First-principles data

Task: estimate the RPBE on r²SCAN+rVV10 geometries result for a ferroelectric Pca2_1 Hf0.5Zr0.5O2(001) film sandwiched between Mo(110) electrodes under short-circuit conditions (film 8 cation planes thick, ordered alloying, bcc Mo at the film's in-plane lattice constant, sharp monodomain, cubic fluorite reference for P, Al monolayer substituting the top electrode's film-side first plane) (remark: not checked against measurements; an electrode reconstructed).
Answer: difference in average electron barrier height of the two interfaces (polarization up minus down) -0.34 eV and energy difference between the two polarisation directions (upward minus downward) 0.41 J m⁻²